gas-phase formation of GaH$_{2}$(C$_{2}$H$_{5}$) and AlH$_{2}$(C$_{2}$H$_{5}$) from GaH(C$_{2}$H$_{5}$)$_{2}$ and AlH$_{3}$ via ligand exchange by ωB97X-D3(BJ) → Ga-H distance (new bond, first product) 1.57 Å, Mayer bond order between the newly bonded Ga and H atoms in the first product 0.95, charge on Ga in the first product from Hirshfeld population analysis 0.42 e, d(Al–C) of the new bond in the second product 1.95 Å, BO_Mayer(Al–C) of the new bond in product 2 1.03, q$_{Hirshfeld}$(Al) in product 2 0.51 e